Simulation summary

Compound & Symmetry & Case & Functional & Result \\
\hline
ordered Ge0.25Si0.75 & #115 & +3.6% biaxial strain in the (100) plane, other dimensions held & PET-OMAD-S (machine-learned potential) & strain energy per atom 31.04 meV per atom; mean in-plane stress σ∥ (positive = tensile) 6.239 GPa \\
AsGa & - & -3% uniaxial strain along [001], other dimensions held & MACE-MPA-0 (machine-learned potential) & strain energy per atom 6.687 meV per atom; stress along the uniaxial loading direction (positive for tension) -3.091 GPa \\